First-principles data

Calculations on the etch step (*Ge)(*GeH)2Ge• + Br2(g) → (*Ge)(*GeH)2GeBr + Br(g) (the dangling bond taking Br from Br2) on Ge(110), with one H on each top Ge atom (1.36 nm² cell) with r2SCAN+rVV10 (remark: its k-points omit Γ, so the gap may be too wide) yield a vacuum-aligned HOMO level of the starting slab of -4.88 eV, a lowest unoccupied orbital energy of the initial slab on the absolute vacuum scale of -4.07 eV, a highest occupied eigenvalue of the reacted slab, referenced to the vacuum level, with no gas-phase products present of -5.20 eV and a vacuum-aligned lowest unoccupied level of the product slab, free of gaseous products of -3.10 eV.

Calculations on an In atom (neighbours O at 2.07, 2.09, 2.11, 2.20 and 2.23 Å; nearest metal In at 3.21 Å; 5.32 Å from the defect) at an O vacancy holding one H (charge 0; as H on metal; the missing O was bonded to 2 In and 2 Zn; nearest metals Zn at 2.0 Å, In at 2.1 Å, In at 2.1 Å, Zn at 3.2 Å and Zn at 3.5 Å) in In-Ga-Zn oxide (amorphous, 5:1:3 metal atomic ratio) with HSE06 on r2SCAN geometries (remark: not checked against measurements; a learned potential made the glass; it may ionize in a larger cell; this method's Ga and In couplings were 30 to 70% too small in two measured radicals; the isotropic part lacks core polarization; this form is never the stable one in HSE06) yield a ¹¹⁵In hyperfine tensor average (Axx + Ayy + Azz)/3 of 84.8 MHz, a smallest-magnitude principal value of the ¹¹⁵In hyperfine tensor of 82.2 MHz, a principal value of A(¹¹⁵In) with the second-largest magnitude of 82.4 MHz and a ¹¹⁵In HFCC (largest-magnitude principal component) of 89.8 MHz.

Calculations on the aqueous conversion of [Hf(C2H4NO2)(C2H5NO2)(OH)(H2O)3]²⁺ (pentagonal bipyramidal, singlet, ligand bound by 1 amine N and 2 carboxyl O, protonated at amine N) to [Hf(C2H5NO2)2(OH)2(H2O)2]²⁺ (pentagonal bipyramidal, singlet, ligand bound by 3 carboxyl O, protonated at amine N ×2) (balanced by liquid water; ligand, in any protonation state: glycinate) with PBE0-D3(BJ)/SMD//B3LYP-D4 with no outer waters (remark: not checked against measurements) yield a standard Gibbs energy change at 25 °C of 0.4 kJ/mol.

With r2SCAN meta-GGA, we obtain for a (100)-oriented cubic AlSb surface (#216) (outermost Sb on the Al-ended face, 18.5 Å slab, 1×1 cell, relaxed, cleaved between atomic planes 1.54 Å apart, other face Sb-ended) (remark: the clean faces are a reconstruction, which may need heat to form; may depend on the slab's thickness) an outward displacement from the ideal bulk position of 0.23 angstrom, an in-plane displacement from the bulk position of 0.04 angstrom, a Bader effective charge Q of -1.25 e and a minimum Sb-Al distance of 2.74 angstrom.